Calculated properties

When NaBe$_{2}$BO$_{3}$F$_{2}$ (P6$_{3}$, No. 173) is calculated with r2SCAN meta-GGA, the magnetic moment is 0.00 Bohr magnetons per atom.
We ran r²SCAN+rVV10 on NiFeSe2 (Pmma) and found that its magnetic moment is 0.00 Bohr magnetons per atom.
When KTlS$_{2}$ (I4/mcm, No. 140) is calculated with HSEsol, the magnetic moment is 0.00 Bohr magnetons per atom.
When Rb$_{2}$SiBrF$_{5}$ (I4mm, No. 107) is calculated with r²SCAN+rVV10, the magnetic moment is 0.00 Bohr magnetons per atom.
We ran r2SCAN meta-GGA on FeCoIr2 (Pmma) and found that its magnetic moment is 0.00 Bohr magnetons per atom.
When Cs$_{2}$MnBr$_{6}$ (Fm$\bar{3}$m, No. 225) is calculated with r²SCAN+U, the magnetic moment is 0.00 Bohr magnetons per atom.
We ran r2SCAN meta-GGA on BaMgAsH (P6$_{3}$mc, No. 186) and found that its magnetic moment is 0.00 Bohr magnetons per atom.
We ran r²SCAN+rVV10 on BaSiO$_{2}$S (Pna2$_{1}$, No. 33) and found that its magnetic moment is 0.00 Bohr magnetons per atom.
When NiTi$_{2}$S$_{4}$ (Fd$\bar{3}$m, No. 227) is calculated with DFT (PBEsol), the magnetic moment is 0.00 Bohr magnetons per atom.
When MoSiTe$_{3}$ (R$\bar{3}$, No. 148) is calculated with r²SCAN+rVV10, the magnetic moment is 0.00 Bohr magnetons per atom.
We ran DFT (PBE) on Ti$_{2}$OsIrCu$_{2}$ (P4mm, No. 99) and found that its magnetic moment is 0.00 Bohr magnetons per atom.
When Y$_{2}$IrGe$_{6}$ (Amm2, No. 38) is calculated with r2SCAN meta-GGA, the magnetic moment is 0.00 Bohr magnetons per atom.
When MnPb$_{8}$O (Cm, No. 8) is calculated with r2SCAN meta-GGA, the magnetic moment is 0.00 Bohr magnetons per atom.
We ran r²SCAN+U on MgMnSi$_{2}$O$_{6}$ (C2/c, No. 15) and found that its magnetic moment is 0.00 Bohr magnetons per atom.
When Mg$_{3}$CdS$_{4}$ (Pmmm, No. 47) is calculated with r²SCAN+rVV10, the magnetic moment is 0.00 Bohr magnetons per atom.
We ran DFT (PBE) on MgZr (P-6m2) and found that its magnetic moment is 0.00 Bohr magnetons per atom.
We ran DFT (PBE) on LuMnO$_{3}$ (Pnma, No. 62) and found that its magnetic moment is 0.00 Bohr magnetons per atom.
We ran r²SCAN+rVV10 on LaV$_{2}$Ru$_{2}$Cu (Cmcm, No. 63) and found that its magnetic moment is 0.00 Bohr magnetons per atom.
We ran DFT (PBE) on PbZrF$_{6}$ (Ama2, No. 40) and found that its magnetic moment is 0.00 Bohr magnetons per atom.
When LiHfPtIn (F$\bar{4}$3m, No. 216) is calculated with r2SCAN meta-GGA, the magnetic moment is 0.00 Bohr magnetons per atom.
We ran vdW-DF-cx on cubic K$_{2}$SnBr$_{6}$ (Fm$\bar{3}$m, No. 225) and found that its magnetic moment is 0.00 Bohr magnetons per atom.
We ran HSE06 hybrid DFT on BaSm$_{2}$CoO$_{5}$ (Immm, No. 71) (remark: 4f moments left out) and found that its magnetic moment is 0.00 Bohr magnetons per atom.
We ran r2SCAN meta-GGA on Cu$_{3}$ScSe$_{3}$ (P$\bar{3}$1m, No. 162) and found that its magnetic moment is 0.00 Bohr magnetons per atom.
When Zr$_{5}$Bi$_{3}$ (P6$_{3}$/mcm, No. 193) is calculated with DFT (PBE), the magnetic moment is 0.00 Bohr magnetons per atom.